With r2SCAN meta-GGA, we obtain for interstitial Ta in monoclinic HfO2 in P21/c (net spin 0 μB at charge +3 and 1 μB at charge +2) (remark: the spin is unsure; a lower electronic state was found; such values missed their lab check) a lattice relaxation energy in charge state +3, starting from the relaxed structure of charge state +2 of 0.87 eV, a Huang–Rhys factor in charge state +3, starting from the geometry of charge state +2 of 25, an effective vibrational energy ħΩ of the charge +3 state along the +3/+2 configuration coordinate of 27 meV, a lattice relaxation energy in charge state +2, starting from the relaxed structure of charge state +3 of 0.90 eV, a Huang–Rhys factor in charge state +2, starting from the geometry of charge state +3 of 26 and an effective vibrational energy ħΩ of the charge +2 state along the +3/+2 configuration coordinate of 28 meV.